Simulation summary

## amorphous HfO2 with a surface fluorine density of 6.7 nm⁻², F atom (bonded to 2 Hf of the surface) of reacted XeF2 (split into Xe (with no bond to the surface) and 2 × F (on Hf)), coverage 0.84 per nm²
r2SCAN+rVV10 results
remark: one small patch, and a learned potential made the glass; the surface is metastable, as it has a lower form; other products may be lower
shortest F–Hf bond length to the surface: 2.08 angstrom
d_max(F–Hf_surf): 2.23 angstrom
vertical offset Δz from the highest non-H atom of the pre-adsorption surface: -2.4 angstrom